Simulation summary

With DFT (PBEsol), we obtain for the (001) pyrite-type SiN2 surface (film thickness 11.1 Å) an electron affinity of 2.6 eV.

Calculations on the (001) CdZnGe2O6 surface (C2/c, monoclinic) (film thickness 10.6 Å) with BLYP yield an electron affinity of 5.2 eV.

Calculations on the (010) ordered InP0.2As0.8 surface (Imm2, orthorhombic) (film thickness 10.7 Å) with mBEEF yield an electron affinity of 4.2 eV.

With HSEsol, we obtain for the (010) surface of Ga2Al3P3Sb2 (Imm2) (10.1 Å film) an electron affinity of 4.3 eV.

With hybrid DFT (HSE06), we obtain for the (110) Sr3PbTe4 surface (P4/mmm, tetragonal) (film thickness 9.8 Å) an electron affinity of 2.9 eV.

Calculations on the (001) CsNaMgO2 surface (C2/c, monoclinic) (film thickness 9.7 Å) with DFT (r2SCAN) yield an electron affinity of 1.2 eV.

Calculations on the (001) KNaZnSe2 surface (C2/c, monoclinic) (film thickness 8.1 Å) with r2SCAN+D3(BJ) yield an electron affinity of 2.3 eV.

Calculations on the (0001) La2O3 surface (R-3c, rhombohedral) (film thickness 10.3 Å) with r2SCAN+D4 yield an electron affinity of 0.5 eV. Measurements on La2O3 (P-3m1) find an electron affinity of 1.9 eV.

Calculations on the (100) GdCuOSe surface (P4/nmm, tetragonal) (film thickness 7.8 Å) with DFT (r2SCAN) yield an electron affinity of 2.4 eV.

With hybrid DFT (HSE06), we obtain for the (100) YNbIr2Sb2 surface (Pmn2_1, orthorhombic) (film thickness 8.9 Å) an electron affinity of 3.8 eV.

Calculations on the (11-20) Cd3S2Te surface (P3m1, trigonal) (film thickness 6.4 Å) with vdW-DF-cx yield an electron affinity of 3.9 eV.

With DFT (PBEsol), we obtain for the (11-20) TlMnSbI6 surface (P312, trigonal) (film thickness 11.3 Å) an electron affinity of 4.2 eV.

With HSE12+SOC, we obtain for the (110) Ca2Ta2O7 surface (C2/m, monoclinic) (film thickness 10.9 Å) an electron affinity of 1.8 eV.

Calculations on a sheet of In4Al3GaS6Se2 with DFT (PBEsol) (remark: doubtful) yield an electron affinity of 4.2 eV.

With MGGAC, we obtain for the (001) BaTeO4 surface (P2_1/c, monoclinic) (film thickness 20.3 Å) an electron affinity of 2.2 eV.

With HLE16, we obtain for the (010) InGa2P2Sb surface (Imm2, orthorhombic) (film thickness 8.2 Å) an electron affinity of 4.8 eV.

With vdW-DF-cx, we obtain for the (010) surface of MnGa2O4 (C2/m) (7.5 Å film) (remark: not the ground state) an electron affinity of 3.9 eV.

Calculations on the (110) surface of KBaSb (F-43m) (14.4 Å film) with hybrid DFT (HSE06) yield an electron affinity of 2.1 eV.

Calculations on the (11-20) BaBi2O6 surface (P-31m, trigonal) (film thickness 11.2 Å) with mBEEF yield an electron affinity of 5.9 eV.

With HSE06@PBE, we obtain for a freestanding sheet of ordered SnS1.5Se0.5 (Cm, monoclinic) (1-layer slab) (remark: doubtful) an electron affinity of 5.1 eV.

With HSEsol, we obtain for the (001) RbInPo surface (Cmcm, orthorhombic) (film thickness 13.8 Å) (remark: doubtful: this k-mesh is coarse for a metal) an electron affinity of 2.9 eV.

Calculations on the (11-20) surface of MgCd2HgTe4 (R3m) (11.5 Å film) with DFT (r2SCAN) yield an electron affinity of 4.0 eV.

Calculations on the (100) NaSr3Sb2H surface (Immm, orthorhombic) (film thickness 4.7 Å) with DFT (PBEsol) yield an electron affinity of 1.6 eV.

With PBEsol+D3(BJ), we obtain for the (010) surface of HgZn4SeTe4 (Cm) (8.6 Å film) an electron affinity of 3.8 eV.